Computed values

According to DFT-r2SCAN, interstitial As in B20 RuSi (remark: the guest may have taken a host atom's site) has a minimum As–Ru interatomic distance in charge state +1 of 2.40 Å.